{"compound": "the gas-phase dissociative electron attachment e⁻ + C3F8 → n-C3F7 + F⁻", "system": "parent molecule: octafluoropropane", "method": "r²SCAN-D4//ωB97X-D3(BJ)", "remark": "not checked against measurements", "thermochemical threshold energy at 0 K [eV]": 1.86}
{"compound": "the gas-phase dissociative electron attachment e⁻ + MgI(NH2) → MgI⁻ + NH2", "method": "CCSD(T)//ωB97X-D3(BJ)", "remark": "not checked against measurements", "thermochemical threshold energy at 0 K [eV]": 1.79}
{"compound": "the gas-phase ion-pair formation e⁻ + CF3CH2OH → CF3CH2⁺ (rearranged) + OH⁻ + e⁻", "system": "parent molecule: 2,2,2-trifluoroethanol", "method": "CCSD(T)//ωB97X-D3(BJ)", "remark": "not checked against measurements", "thermochemical threshold energy at 0 K [eV]": 11.27}
{"compound": "electron-impact polar dissociation of RuF gas to F⁻ + Ru⁺", "method": "CCSD(T)//ωB97X-D3(BJ)", "remark": "not checked against measurements; an atom's spin-orbit lowering may be too small", "thermochemical threshold energy at 0 K [eV]": 8.13}